- Ce2N2Cl5 (#65), pressure: 2 GPa: optB88-vdW (remark: doubtful: the run may have ended in a false, metastable or unconverged electronic or spin state) average volume per atom 25.6 Å³/atom
- Hf2NbSb (Ama2): DFT-PBEsol average volume per atom 19.8 Å³/atom
- BeZnSeTe (#25), -3% (010) biaxial strain: DFT-PBEsol (remark: without LO-TO splitting) highest-frequency Γ mode without LO–TO splitting 503 cm-1
- Fe2ZrGe2 (#139): PET-OMat-S (machine-learned potential) (remark: without LO-TO splitting) highest-frequency Γ mode without LO–TO splitting 339 cm-1
- Mg2NiAl (#194), +0.75% uniaxial deformation along [1-100]: DFT-HSE06 DOS within ~0.2 eV of EF 0.262 states/eV per atom, strain energy 0.136 meV atom⁻¹, uniaxial stress σ (positive in tension) 0.613 GPa
- Cs2CeBr6 (#164): DFT-PBEsol lowest ω_opt(Γ) (< 0 if imaginary) 18.69 cm-1
- Hf2FeSi (#38): DFT-r2SCAN (remark: doubtful: the cells may be in different spin or electronic states, so their differences needn't come from the stated change) crystal density 11.05 g cm⁻³
- ZrNbN (#129): PET-OMat-S (machine-learned potential) average volume per atom 14.6 Å³/atom